Simulation summary

## bare Cu2O(111), C atom (bonded to H and 2 C; one of 5 alike) of intact adsorbed aniline, coverage 0.81 per nm²
PBEsol ΔSCF on r2SCAN+rVV10 geometries results
remark: its lab check passed, but had no case like this; another termination may be more stable; the surface is metastable, as it has a lower form; includes a rearrangement of the slab; less sure, as electrons probably drifted into a level that the hole pulls down
C 1s core ionization energy (relative to the vacuum level of the surface with no adsorbate, calibrated using one experimental peak): 289.91 eV